HISS gives the oxygen self-interstitial in o-hafnium dioxide (Pca21) (net spin 1 μB at charge -1 and 0 μB at charge -2) (remark: one charge is never the lowest (negative U); from an extrapolated curve; such barriers missed their lab check, and real ones can be far lower) a classical thermal barrier for hole capture from the 1D configuration-coordinate model, starting charge state -2 of 0.10 eV.

optB86b-vdW on r²SCAN geometries predicts that Mg on Zr's site in ZrB2 (P6/mmm) (rich limits set by the pure elements or spontaneous vacancies, ignoring other compounds) (remark: not checked against measurements; may not be converged with the cell's size) has a Mg impurity formation energy in the Zr-rich limit, referenced to bulk Mg of 2.79 eV and a Mg impurity formation energy in the B-rich limit, referenced to bulk Mg of -0.37 eV.

PBEsol gives the band of the rock of CH3 bonded to N (the 3rd highest in wavenumber of 3 such; 4 modes per cell) at the reacting site before the step N-Hf(NH2)(NMe2)2* + NH3 → N-Hf(NH2)2(NMe2)* + HNMe2 (earlier: Hf(NMe2)4 binds at N-H and loses NMe2 as HNMe2, then NH3 replaces the grafted group's NMe2 with NH2, releasing HNMe2) on β-Si3N4(0001) surface terminated with 6.0 NH2 and 6.0 NH per nm² (1.5 nm² cell) (remark: not checked against measurements) an infrared intensity per cell for polarization perpendicular to the surface of 0.9 km/mol.

r2SCAN predicts that an In atom (bonded to 5 O; 2.89 Å from the defect) at interstitial H (charge +1; as a hydroxyl; nearest metals Zn at 2.4 Å, Zn at 2.4 Å, In at 2.7 Å, In at 2.9 Å and Ga at 3.0 Å) in amorphous 3:1:1 indium-gallium-zinc oxide (remark: such values missed their lab check, which had only other elements; a learned potential made the glass) has a C_Q(¹¹⁵In) of 166 MHz and an electric-field-gradient (EFG) asymmetry η of 0.37.

RPBE//rev-vdW-DF2 predicts that the reaction (CH3)2NNH2* → N(CH3)2* + NH2* on Rh(111) precovered with 2.5 Me-amd per nm² (1.57 nm² cell, Me-amd: N,N'-dimethylacetamidinate) (remark: the reactant is unbound in this method, so this means little) has a barrier height from the adsorbed reactant to the transition state of 0.44 eV.

HISS predicts that N on O's site next to interstitial H in alpha-quartz SiO2 (P3221) (net spin 1 μB at charge +1 and 0 μB at charge 0) (remark: such barriers missed their lab check, and real ones can be far lower) has a classical thermal barrier for hole capture from the 1D configuration-coordinate model, starting charge state 0 of 0.04 eV and a Marcus barrier height for hole trapping at the defect with charge 0 of 0.03 eV.

r2SCAN gives an O atom (bonded to 3 Ga at 1.85 to 1.93 Å) (the higher in coupling of 2 such) in a-InGaO (In:Ga = 1:5) (defect-free, quenched sample 3) (remark: such values missed their lab check; a learned potential made the glass) a ¹⁷O quadrupolar coupling constant C_Q of 6.71 MHz and an electric-field-gradient (EFG) asymmetry η of 0.13.

ωB97M-V/C-PCM//B3LYP-D4 with no outer waters gives the aqueous half-reaction [WF4(OH)(H2O)] + H⁺ + e⁻ ⇌ [WF4(H2O)2] (remark: the same calculation in ωB97M-V/SMD missed its lab check) a standard-state reduction potential referenced to SHE of -0.30 V.